Simulation summary

Q: What does HSE give for ordered K0.5Na1.5O (space group P-4m2, no. 115)?
A: The calculated VBM–CBM gap is 3.2 eV.

Q: What does HISS give for NiAs-type NbS (space group P63/mmc) (-3% biaxial strain in the (10-10) plane)?
A: The calculated VBM–CBM gap is 0.0 eV.

Q: What does HSE give for Ca2LuWO6 (space group C2/m, no. 12) (fixed Sr2LuWO6 cell)?
A: The calculated VBM–CBM gap is 0.0 eV.

Task: estimate the HSE result for AlBN2 (space group Pm, no. 6) (+2.4% (100) biaxial strain).
Answer: calculated VBM–CBM gap 2.7 eV

Q: What does HSE give for Ba4PI4Br (space group C2/m, no. 12)?
A: The calculated VBM–CBM gap is 2.4 eV.

Q: What does SCAN+rVV10 give for CuGa3P2Te2 (space group P-4m2) (on the lattice of CuIn3P2Te2)?
A: The calculated VBM–CBM gap is 0.0 eV.

Task: estimate the HSE result for VMnAl2 (space group F-43m, no. 216) ([110] axis strained uniaxially by -3%) (remark: doubtful: the k-points may have missed a band edge, or a crossing of bands).
Answer: calculated VBM–CBM gap 0.2 eV

Q: What does optB86b-vdW give for Al3NbO7 (space group Cmcm)?
A: The calculated VBM–CBM gap is 1.1 eV.